Calculated properties

| compound | space group | system | functional | strain normal to the (0001) plane [%] |
|---|---|---|---|---|
| Ti2RhPtGa2 | P-6m2 | +0.8% biaxial strain in the (0001) plane | r2SCAN | -0.735 |